Calculated properties

Task: estimate the r2SCAN meta-GGA result for a neutral Kr interstitial in GaBP2 in P-4m2 (32-atom cell, from the pure elements).
Answer: E_f 7.9 eV

Task: estimate the r2SCAN meta-GGA result for Co(Pd)⁰ in delafossite PdCoO₂ in R3̄m (pure-element reservoirs, 28-atom supercell).
Answer: E_f 0.0 eV

Task: estimate the HSE06 hybrid DFT result for Sb(In)⁰ (site 1 of 3) in In₃Al₃P₅Sb in Cm (pure-element reservoirs, 36-atom supercell) (remark: doubtful: it includes the strain energy of another functional's geometry).
Answer: E_f 2.1 eV

Task: estimate the HSE06 hybrid DFT result for a neutral Ag vacancy in AgGaAl5 in P4/mmm (28-atom cell, from the pure elements) (remark: doubtful: it includes the strain energy of another functional's geometry).
Answer: E_f 0.8 eV

Task: estimate the r2SCAN+D3(BJ) result for a neutral Y-on-Mg antisite (site 2 of 3) in CaMg5Y4 in P4/mmm (40-atom cell, from the pure elements) (remark: doubtful: it includes the strain energy of another functional's geometry).
Answer: E_f 0.9 eV

Task: estimate the GGA-PBEsol result for Geᵢ⁰ in SnGe₃C₂ in P3m1 (pure-element reservoirs, 24-atom supercell).
Answer: E_f 3.1 eV

Task: estimate the HSE06 hybrid DFT result for a neutral Se vacancy (site 2 of 3) in Pb7Se6Te in R-3m (42-atom cell, from the pure elements).
Answer: E_f 2.5 eV

Q: What does HSE06 hybrid DFT give for V(Zn)⁰ in RuZnSn₄ in I4/mcm (pure-element reservoirs, 24-atom supercell) (remark: doubtful: it includes the strain energy of another functional's geometry)?
A: The E_f is 0.1 eV.

Task: estimate the SCAN+rVV10 result for a neutral Ga vacancy (2-fold site) in CrGa3 in P42/mnm (32-atom cell, Ga-rich) (remark: doubtful: it includes the strain energy of another functional's geometry).
Answer: E_f 2.2 eV

Task: estimate the r2SCAN meta-GGA result for a neutral Mo vacancy in Ba2MoO4 in I4/mmm (35-atom cell, from the pure elements).
Answer: E_f 1.0 eV

Q: What does r2SCAN+D3(BJ) give for V(Te)⁰ (site 3 of 8) in HfZr₂PtTe₈ in P3m1 (pure-element reservoirs, 36-atom supercell)?
A: The E_f is 3.0 eV.

Q: What does GGA-PBEsol give for Se(S)⁰ in Mg₃CdS₂Se₂ in Cmm2 (pure-element reservoirs, 32-atom supercell)?
A: The E_f is 0.3 eV.

Q: What does rev-vdW-DF2 give for V(S)⁰ (site 1 of 2) in Hf₄S₂Se₅Te in P3m1 (pure-element reservoirs, 48-atom supercell) (remark: doubtful: it includes the strain energy of another functional's geometry)?
A: The E_f is 4.7 eV.

Task: estimate the OFR2 result for Hᵢ⁰ in Pt₄Si in P4/nmm (supercell of 40 atoms, under silicon-rich conditions) (remark: doubtful: it includes the strain energy of another functional's geometry).
Answer: E_f 0.3 eV

Q: What does MS0 give for V(Ag)⁰ (site 4 of 4) in Ag₄CuIn in P3m1 (pure-element reservoirs, 24-atom supercell) (remark: doubtful: it includes the strain energy of another functional's geometry)?
A: The E_f is 1.0 eV.

Task: estimate the GGA-PBEsol result for a neutral Ga vacancy (14-fold site) in MnCo5Ga6 in Immm (24-atom cell, from the pure elements).
Answer: E_f 2.0 eV

Task: estimate the r2SCAN meta-GGA result for a neutral Co-on-Fe antisite in FeCoPd2 in I4/mmm (32-atom cell, from the pure elements).
Answer: E_f 0.5 eV

Q: What does DFT-LDA give for Si(Ni)⁰ in Ti₂CoNi₂Si₄ in P3̄m1 (pure-element reservoirs, 36-atom supercell) (remark: doubtful: it includes the strain energy of another functional's geometry)?
A: The E_f is 1.8 eV.

Q: What does GGA-PBEsol give for Sn(Br)⁰ in La₅Sn₃Br in P6₃/mcm (pure-element reservoirs, 36-atom supercell)?
A: The E_f is 2.9 eV.

Q: What does SevenNet-0 (machine-learned potential) give for Oᵢ⁰ in Hg₅O₄Cl₂ in Ibam (pure-element reservoirs, 44-atom supercell)?
A: The E_f is 1.1 eV.

Q: What does GGA-PBEsol give for a neutral Hf-on-Y antisite in YHfCo4 in F-43m (24-atom cell, from the pure elements)?
A: The E_f is -0.9 eV.

Task: estimate the r2SCAN meta-GGA result for Znᵢ⁰ in SrZnSbF in P4/nmm (pure-element reservoirs, 32-atom supercell).
Answer: E_f 2.5 eV

Task: estimate the GGA-PBEsol result for V(O)⁰ (next to 3 Ir) in MoIr₃O₈ in R3̄ (pure-element reservoirs, 24-atom supercell).
Answer: E_f 3.8 eV

Q: What does PET-OMAD-S (machine-learned potential) give for V(N)⁰ (next to 2 Al) in In₂Al₃N₅ in C2 (pure-element reservoirs, 30-atom supercell)?
A: The E_f is 2.6 eV.

Q: What does PET-OMat-S (machine-learned potential) give for Hᵢ⁰ in In₄PAs₃ in Pm (pure-element reservoirs, 32-atom supercell)?
A: The E_f is 0.7 eV.

Q: What does MS-B86bl give for a neutral Ca vacancy in CaAg2Zn2 in I4/mmm (25-atom cell, from the pure elements) (remark: doubtful: it includes the strain energy of another functional's geometry)?
A: The E_f is 2.8 eV.

Task: estimate the HSE06 hybrid DFT result for V(Nb)⁰ in Zr₂NbCN₂ in I4/mmm (pure-element reservoirs, 30-atom supercell) (remark: doubtful: it includes the strain energy of another functional's geometry).
Answer: E_f 3.4 eV

Task: estimate the r2SCAN meta-GGA result for V(C)⁰ (site 2 of 2) in Hf₈C₃N₃S₂ in P3̄m1 (pure-element reservoirs, 48-atom supercell).
Answer: E_f 2.4 eV

Task: estimate the GGA-PBEsol result for Ti(Pd)⁰ in Ti₂Pt₃Pd₃ in P6₃/mmc (pure-element reservoirs, 48-atom supercell).
Answer: E_f 0.3 eV

Q: What does SevenNet-0 (machine-learned potential) give for Bᵢ⁰ in WCr₃ in P4/mmm (supercell of 32 atoms, under tungsten-rich conditions)?
A: The E_f is -0.2 eV.

Task: estimate the HSE06 hybrid DFT result for V(Mg)⁰ (next to 6 Ag and 8 Mg) in Mg₄Ag₃ in R3̄ (supercell of 28 atoms, under silver-rich conditions) (remark: doubtful: it includes the strain energy of another functional's geometry).
Answer: E_f -0.1 eV

Q: What does HSE06 hybrid DFT give for Au(Cu)⁰ in RhAuCuZn in F4̄3m (pure-element reservoirs, 32-atom supercell) (remark: doubtful: it includes the strain energy of another functional's geometry)?
A: The E_f is 0.8 eV.